ZnCu3Ca3 in Cmcm by r2SCAN meta-GGA -> volume-normalised absorption cross-section of a small spherical particle in water over 400–700 nm 38 μm²/μm³, volume-normalised absorption cross-section of a small spherical particle in water over 700–1350 nm 3.4 μm²/μm³
magnesium indium telluride (MgIn2Te4) in P-42m by r2SCAN+rVV10 shifted to the HSE06 gap -> refractive index n (λ → ∞) 2.77, ion-clamped dielectric constant 7.66, refractive index at 589 nm 3.23, long-wavelength birefringence 0.043, birefringence (λ = 589 nm) 0.108, direct absorption onset at α = 1 μm⁻¹ 1.69 eV